r2SCAN meta-GGA gives Co7 Ge1 Sc4 (space group P3̄m1) an atomic volume of 14.1 Å3/atom.
r2SCAN meta-GGA predicts that Rb2BeSiS4 (space group C2/c) has an atomic volume of 24.1 Å3/atom.